DFT results

Q: What does DFT-PBEsol give for the neutral selenium vacancy (V_Se) in a sheet of NbSe₂ (+2.4% in-plane biaxial strain, 36-atom supercell, Nb-rich conditions)?
A: The E_f is 0.35 eV.

Task: estimate the PET-OMAD-S (machine-learned potential) result for neutral antisite copper on the silver sublattice (Cu_Ag) (next to 12 Ag) in hexagonal InCu₂Ag₃ [P-6m2] (24-site supercell, all Δμ = 0 relative to the elemental phases).
Answer: E_f 0.42 eV